At the PBEsol level, Sr4Sn2SbP3 (Cm) shows an energy of mixing ΔE_mix (reference states: Sr2SnSb2 and Sr2SnP2, both in space group Cmc21) of 12.65 meV per atom.

At the r2SCAN level, PSb3Sn2Sr4 (Cm) shows an energy of mixing ΔE_mix (reference states: Sr2SnSb2 and Sr2SnP2, both in space group Cmc21) of 29.11 meV per atom.